β-ZrF4(100), ligand transfer F* + Ga(CH3)3 → CH3* + GaF(CH3)2, which hands CH3 to a top Zr atom (originally bonded to 6 F), 1.54 nm² cell; r2SCAN+rVV10; r(C-Zr) at the TS, bond formed: 2.26 angstrom; r(Ga-F) at the TS, bond formed: 1.93 angstrom; r(Ga-C) at the TS, bond broken: 2.77 angstrom; r(F-Zr) at the TS, bond broken: 2.09 angstrom; lower limit of the imaginary vibrational frequency at the transition state: 31 1/cm